1. tetragonal Zn2OS(110) slab in I-42d, thickness t = 3.5 Å: r²SCAN electron affinity 3.35 eV
2. rhombohedral copper bismuth sulfide CuBiS2(11-20) slab in R-3m, thickness t = 8.3 Å: rVV10 electron affinity 3.69 eV
3. triberyllium dinitride (Be3N2), (10-10)-cut slab, ~7 Å thick, outermost Be replaced by Mn: r²SCAN (remark: doubtful) electron affinity 2.91 eV
4. orthorhombic Zr2TiGeO8(010) slab in Imm2, thickness t = 9.9 Å: LDA electron affinity 5.73 eV
5. orthorhombic Cu2HgGeSe2Te2(110) slab in Fmm2, thickness t = 6.0 Å: r²SCAN electron affinity 4.57 eV
6. tetragonal mercury zinc telluride Hg2Zn3Te5(100) slab in I-4m2, thickness t = 8.8 Å: LDA electron affinity 3.90 eV
7. monoclinic yttrium scandium gallium nitride Y2ScGaN4(010) slab in C2/m, thickness t = 6.5 Å: HSE06 electron affinity 1.70 eV
8. orthorhombic magnesium mercury sulfide MgHgS2(010) slab in Pna2_1, thickness t = 4.1 Å: PBEsol electron affinity 3.85 eV
9. orthorhombic indium gallium antimonide InGaSb2(110) slab in Pmc2_1, thickness t = 7.7 Å: HSE06 electron affinity 3.74 eV
10. tetragonal lead tin telluride Pb4SnTe5(100) slab in I4/mmm, thickness t = 9.1 Å: PBEsol electron affinity 3.97 eV
11. rhombohedral SnGe4S3Te2(11-20) slab in R3m, thickness t = 4.0 Å: PBEsol electron affinity 3.89 eV
12. 2H-barium nickel trioxide(11-20) slab in P6_3/mmc, thickness t = 8.4 Å: r²SCAN electron affinity 4.19 eV